First-principles data

CuCoF3 (copper cobalt fluoride) (space group R-3c, #167) by r²SCAN+U -> heat of formation -1.79 eV atom⁻¹
LiAsF6 (space group R-3, #148) by r²SCAN+rVV10 -> net magnetization 0.00 Bohr magnetons per atom
AlSrO2F (space group P1, #1) by r2SCAN meta-GGA -> ρ_calc 3.83 g/cm3, crystal binding energy relative to isolated atoms 5.90 eV atom⁻¹
YAs (yttrium arsenide) (space group F-43m, #216), (311) face by r2SCAN meta-GGA (remark: perhaps lowered by a distortion) -> surface formation energy 1.09 J/m²
AgCrVO4 (silver chromium vanadium oxide) (space group P21/m, #11) by r²SCAN+U -> volume per atom 11.1 Å³ per atom
Ti2Mn4NiAl3 intermetallic (space group R-3m, #166) by GGA-PBEsol (remark: the magnetic order is undecided) -> maximum atomic magnetic moment μ_max 1.50 μ_B, magnetization 0.46 T, absolute DOS spin polarization at E_F 86 %, energetic preference for ferromagnetism over the lowest-lying alternative ordering 3 meV per magnetic atom
Al2Ge (aluminum germanide) (space group Immm, #71) by r2SCAN meta-GGA -> volume per atom 16.7 Å³ per atom
ZrVO3 (zirconium vanadium oxide) (space group R3c, #161) by r²SCAN+U -> ρ_calc 5.35 g/cm3, formation energy with respect to competing phases 35 meV/atom
Ba3CS (space group C2/m) by r2SCAN meta-GGA (remark: the magnetic order is undecided) -> maximum atomic magnetic moment μ_max 0.11 μ_B, magnetization 0.01 T, absolute DOS spin polarization at E_F 44 %
Zr2Nb6Fe11 intermetallic (space group P-6m2, #187), (10-12) face by r2SCAN meta-GGA -> surface formation energy 2.62 J/m²
Os3FeY3NaO14 (space group R-3m, #166) by r²SCAN+U -> resultant moment per magnetic site with spin orientations relaxed 0.00 μ_B
InTaO (indium tantalum oxide) (space group P21/m, #11) by r2SCAN meta-GGA -> net magnetization 0.00 Bohr magnetons per atom
Sr2RuNbO6 (strontium ruthenium niobium oxide) (space group P-62c, #190) by r²SCAN+DMFT at 600 K -> percentage of magnetic-ion-derived states at the poorer edge of the DMFT gap E_g, reported as 0 if E_g is zero or set by a wide band 0.00 %
pyrochlore In2Mn2O7 by r²SCAN+U -> net magnetization 0.55 Bohr magnetons per atom
YNiO3 (yttrium nickel oxide) (space group P21/c, #14), start: HSE06 by spin-polarised G0W0@HSE06 (with r²SCAN+U's spin-orbit coupling added) -> QP band gap E_g (G0W0/HSE06, with SOC) 1.51 eV, conduction-band-edge exchange splitting ΔE_ex (G₀W₀/HSE06 + SOC) 0.85 eV, energy of the lowest unoccupied d state above the CBM (G0W0 on HSE06, with SOC) 0.00 eV
PdCrSe3 (palladium chromium selenide) (space group P21/m, #11) by r²SCAN+rVV10 -> ρ_calc 6.63 g/cm3, formation energy with respect to competing phases 71 meV/atom, crystal binding energy relative to isolated atoms 3.78 eV atom⁻¹, total DOS at the Fermi energy 0.48 per eV per atom
La3Re3O11 (lanthanum rhenium oxide) (space group Pn-3, #201) by r2SCAN meta-GGA -> bulk modulus B_0 171 GPa
CoNiSeS3 (space group P21, #4) by r2SCAN meta-GGA -> net magnetization 0.17 Bohr magnetons per atom
Ni2O5As (space group C2/c, #15) by r²SCAN+U (remark: the magnetic order is undecided) -> net magnetization 0.38 Bohr magnetons per atom
rock-salt CsH (space group Fm-3m) by HSE06 hybrid DFT -> calculated minimum direct band gap 3.22 eV; vs experimental value: band gap = 4.4 eV (at zero pressure)
Zn2In2Se5 (zinc indium selenide) (space group P21, #4) by r²SCAN+rVV10 -> volume per atom 25.9 Å³ per atom
(011)-oriented WFeBr3Cl3 surface (space group Pmma, #51) by r²SCAN+U+rVV10 -> surface formation energy 0.11 J/m²
ZnAl2SnO6 (zinc aluminum tin oxide) (space group Cm, #8) by r²SCAN+rVV10 -> net magnetization 0.00 Bohr magnetons per atom
CaIr3 intermetallic (space group P-3m1, #164) by r2SCAN meta-GGA (remark: the magnetic order is undecided) -> maximum atomic magnetic moment μ_max 0.28 μ_B, magnetization 0.00 T, absolute DOS spin polarization at E_F 0.00 %, energetic preference for ferromagnetism over the lowest-lying alternative ordering -1 meV per magnetic atom